Crystal	Symmetry	System	Theory	Calculated energy band gap [eV]	experimental value
Au3Pd2In	P-6m2	on the lattice of Au3Ag2In	r2SCAN meta-GGA	0.00	-
tetragonal Hg₂SnGeP₄	I4̄	-	HSE06 hybrid DFT	0.59	-
orthorhombic GaAl₃P₃As	Amm2	-	r2SCAN meta-GGA	1.61	-
BeCd2Te3	P3m1	-	GW (G0W0@HSE06)	2.31	-
monoclinic MgCdZnS₃	Cm	-	PBEsol+U	2.00	-
NiAs-type ScTe	-	+2% (112̄0) biaxial strain	HSE06 hybrid DFT	0.00	-
tetragonal TiPd₄	I4/m	fixed TiCu₄ cell	LAK	0.00	-
tetragonal Rb₂Li₂SeTe	P4mm	-	DFT (PBEsol)	2.22	-
wurtzite BP	-	-3% (0001) biaxial strain	DFT-LDA	0.31	unstrained BP (adamantine, F-43m): band gap = 2.0 eV (300 K)
rhombohedral MgTiN₂	R3̄m	-	HSE06 hybrid DFT	1.30	-
hexagonal Zr₂Cu₂GaAl	P6̄m2	fixed Zr₂Pt₂GaAl cell	r2SCAN meta-GGA	0.00	-
tetragonal SrLi₂SiTe₄	I4̄2m	+2.4% (001) biaxial strain	DFT-LDA	0.60	-
In2BiSbS4	P2/m	-	HISS	0.26	-
orthorhombic Zr₂Ru₃GeSi₃	Amm2	fixed Zr₂Ru₃PdSi₃ cell	HSE06 hybrid DFT	0.00	-
rhombohedral AlFBrI	R3m	-	rVV10	0.73	-
orthorhombic Ba₄LiAg₃P₄	Imm2	-	SCAN0	1.79	-